Computed values

YMoC2 (space group Pnma), r2SCAN structure, axes b < a < c / PBEsol / ballistic conductance per unit area across the (111) plane: 0.402 ×10¹⁵ S/m²
C54 TiGe2 (space group Fddd), with a the shortest axis and c the longest / r²SCAN (remark: not checked against measurements) / ballistic conductance per unit area across the (001) plane: 0.474 ×10¹⁵ S/m² / ballistic conductance per unit area across the (100) plane: 0.574 ×10¹⁵ S/m² / ballistic conductance per unit area across the (010) plane: 0.496 ×10¹⁵ S/m² / ballistic conductance per unit area across the (110) plane: 0.554 ×10¹⁵ S/m² / ballistic conductance per unit area across the (101) plane: 0.543 ×10¹⁵ S/m² / ballistic conductance per unit area across the (011) plane: 0.526 ×10¹⁵ S/m²
D0a MoNi3, with the a axis shorter than b / RPBE (remark: not checked against measurements) / ballistic conductance per unit area across the (111) plane: 0.671 ×10¹⁵ S/m² / ⟨G/A⟩ in the ballistic limit, averaged over all plane normals: 0.706 ×10¹⁵ S/m²
half-Heusler MgAuSn / TASK (remark: not checked against measurements) / ballistic conductance per unit area across the (001) plane: 0.625 ×10¹⁵ S/m² / ballistic conductance per unit area across the (110) plane: 0.613 ×10¹⁵ S/m² / ballistic conductance per unit area across the (111) plane: 0.635 ×10¹⁵ S/m² / ⟨G/A⟩ in the ballistic limit, averaged over all plane normals: 0.624 ×10¹⁵ S/m²